With HSE06, we obtain for Cs2AgBiI6 in Fm-3m a calculated lowest direct bandgap of 2.39 eV, a calculated E_gap with SO coupling of 1.10 eV and a calculated SOC-corrected minimum direct gap of 1.74 eV.